| Crystal | Theory | Remark | Work of separation W_sep [J/m^2] |
|---|---|---|---|
| LaZn5(0001)/SiGe(110) stack | r²SCAN+rVV10 | this method failed a lab check: work of separation | 2.16 |